Computed values

a learned potential, Reuss's bound at 300 K, on a structure that the potential relaxed and DFT didn't predicts that LaRu4Bi12 (Im-3) has a Reuss bulk modulus at 300 K by a learned potential of 79.4 GPa.
a learned potential, Reuss's bound at 300 K, on a structure that the potential relaxed and DFT didn't gives La2VRu3Si4 (C222) a Reuss bulk modulus at 300 K by a learned potential of 125.5 GPa.
a learned potential, Reuss's bound at 300 K, on a structure that the potential relaxed and DFT didn't predicts that Hf2NbZn (Fm-3m) has a Reuss bulk modulus at 300 K by a learned potential of 119 GPa.
a learned potential, Reuss's bound at 300 K, on a structure that the potential relaxed and DFT didn't predicts that Rh5Zn2GaB2 (P4/mbm) has a Reuss bulk modulus at 300 K by a learned potential of 208.8 GPa.
a learned potential, Reuss's bound at 300 K, on a structure that the potential relaxed and DFT didn't gives T′-Sm2CuO4 (I4/mmm) a Reuss bulk modulus at 300 K by a learned potential of 150.3 GPa.
a learned potential, Reuss's bound at 300 K, on a structure that the potential relaxed and DFT didn't gives Ho2TlGe2 (P4/mbm) a Reuss bulk modulus at 300 K by a learned potential of 69.7 GPa.
a learned potential, Reuss's bound at 300 K, on a structure that the potential relaxed and DFT didn't predicts that Dy3Pt4Ga4 (Immm) has a Reuss bulk modulus at 300 K by a learned potential of 125.1 GPa.
a learned potential, Reuss's bound at 300 K, on a structure that the potential relaxed and DFT didn't gives Be2C (beryllium carbide) (Fm-3m) a Reuss bulk modulus at 300 K by a learned potential of 198 GPa.
PET-OMAD, Reuss's bound at 300 K (on a structure that the potential relaxed and DFT didn't) predicts that Nb2MoAl (Fm-3m) has a Reuss bulk modulus at 300 K by a learned potential of 165 GPa.
a learned potential, Reuss's bound at 300 K, on a structure that the potential relaxed and DFT didn't gives LaCo4B4 (P4_2/n) a Reuss bulk modulus at 300 K by a learned potential of 192.6 GPa.
PET-OMAD, Reuss's bound at 300 K (on a structure that the potential relaxed and DFT didn't) predicts that NbIrGe (F-43m) has a Reuss bulk modulus at 300 K by a learned potential of 181 GPa.
a learned potential, Reuss's bound at 300 K, on a structure that the potential relaxed and DFT didn't predicts that Y3Tc (Pnma) has a Reuss bulk modulus at 300 K by a learned potential of 61.5 GPa.
a learned potential, Reuss's bound at 300 K, on a structure that the potential relaxed and DFT didn't gives Li3FeO4 (Cmmm) a Reuss bulk modulus at 300 K by a learned potential of 99.6 GPa.
a learned potential, Reuss's bound at 300 K, on a structure that the potential relaxed and DFT didn't gives K2P3 (Fmmm) a Reuss bulk modulus at 300 K by a learned potential of 19.4 GPa.
PET-OMAD, Reuss's bound at 300 K (on a structure that the potential relaxed and DFT didn't) predicts that SrPtP2 (P2/m) has a Reuss bulk modulus at 300 K by a learned potential of 63 GPa.
a learned potential, Reuss's bound at 300 K, on a structure that the potential relaxed and DFT didn't predicts that PrPdCdZn3 (P-6m2) has a Reuss bulk modulus at 300 K by a learned potential of 84.8 GPa.
PET-MAD, Reuss's bound at 300 K (on a structure that the potential relaxed and DFT didn't) predicts that CaPbLaF7 (Imm2) has a Reuss bulk modulus at 300 K by a learned potential of 83 GPa.
a learned potential, Reuss's bound at 300 K, on a structure that the potential relaxed and DFT didn't predicts that VNiP (Pnma) has a Reuss bulk modulus at 300 K by a learned potential of 204.5 GPa.
a learned potential, Reuss's bound at 300 K, on a structure that the potential relaxed and DFT didn't predicts that Ho2MgZrAs4 (P4/mmm) has a Reuss bulk modulus at 300 K by a learned potential of 85.3 GPa.
a learned potential, Reuss's bound at 300 K, on a structure that the potential relaxed and DFT didn't gives Au2ZnP5 (F-43m) a Reuss bulk modulus at 300 K by a learned potential of 99.5 GPa.
a learned potential, Reuss's bound at 300 K, on a structure that the potential relaxed and DFT didn't gives Y2Zn17 (R-3m) a Reuss bulk modulus at 300 K by a learned potential of 79.8 GPa.
a learned potential, Reuss's bound at 300 K, on a structure that the potential relaxed and DFT didn't predicts that MgPd6BBi (P4_2/mmc) has a Reuss bulk modulus at 300 K by a learned potential of 142.4 GPa.
PET-OMAD, Reuss's bound at 300 K (on a structure that the potential relaxed and DFT didn't) predicts that Hf6N (R-3) has a Reuss bulk modulus at 300 K by a learned potential of 115 GPa.
PET-OMat, Reuss's bound at 300 K, on a structure that the potential relaxed and DFT didn't gives inverse perovskite La3InO a Reuss bulk modulus at 300 K by a learned potential of 62.5 GPa.